Computed values

[HISS] SnAs (tin monoarsenide), Al substituting for As in a sheet, sublattice concentration 1/18: calculated widest gap near the Fermi level = 1.634 eV, calculated gap between filled and empty levels = 1.634 eV
[rVV10] SbAsS₃ (space group Pnma, #62): calculated widest gap near the Fermi level = 1.280 eV, calculated gap between filled and empty levels = 1.280 eV; vs measured: SbAsS3 (amorphous): optical gap = 1.87 eV (film, 298 K, indirect allowed Tauc fit, after 532 nm laser illumination, optical transmission)
[HSE06] Sn₃HfO₈ (space group Cm, #8), neutral O self-interstitial, 36-site supercell: calculated widest gap near the Fermi level = 4.024 eV, calculated gap between filled and empty levels = 4.024 eV
[DD-r2SCANH] NbTeBr₃ (space group P2/c, #13), neutral interstitial Cu, 40-site supercell (remark: doubtful): calculated widest gap near the Fermi level = 1.278 eV, calculated gap between filled and empty levels = 1.278 eV
[LDA] ScLiSi₂O₆ clinopyroxene (space group C2/c, #15): calculated widest gap near the Fermi level = 4.983 eV, calculated gap between filled and empty levels = 4.983 eV
[HISS] AlRb₆Sb₃ (space group P2₁/m, #11), Si substituting for Al, sublattice concentration 1/4: calculated widest gap near the Fermi level = 0.753 eV, largest spin moment on one atom = 0.029 μB
[HSE06] HgAg₂O₄ (space group I4₁/a, #88), Cd substituting for Ag, sublattice concentration 1/8: calculated widest gap near the Fermi level = 1.128 eV, calculated gap between filled and empty levels = 1.128 eV, net spin moment of the cell = 1 μB, largest spin moment on one atom = 0.224 μB
[GGA-PBEsol] MgIn₂Se₄ (magnesium indium selenide) (space group P4̄2m, #111), As substituting for Se, sublattice concentration 1/16: calculated widest gap near the Fermi level = 0.306 eV, calculated gap between filled and empty levels = 0.306 eV
[LDA] MgB2S4 (space group I4/m), neutral Mg vacancy, 56-atom cell: calculated widest gap near the Fermi level = 1.889 eV, calculated gap between filled and empty levels = 0.000 eV
[LC-ωPBE] BeO (space group P42/mnm), P substituting for O, 1 in 16 (remark: doubtful): calculated widest gap near the Fermi level = 7.687 eV; vs measured: undoped BeO (P63mc): band gap = 10.6 eV
[WC] In2Ga5P7 (space group Cm), Hf substituting for In (site 2 of 2), 1 in 4: calculated widest gap near the Fermi level = 0.987 eV, calculated gap between filled and empty levels = 0.000 eV
[HSE06] MgNa₃HP₂O₈ (space group P1̄, #2): calculated widest gap near the Fermi level = 6.859 eV, calculated gap between filled and empty levels = 6.859 eV